Computed values

Ba₂TiO₄ (Ruddlesden-Popper), stress-free by r2SCAN+rVV10 (remark: not checked against measurements) → energy relative to 1 perovskite BaTiO3 + 1 rock-salt BaO -332.2 meV per formula unit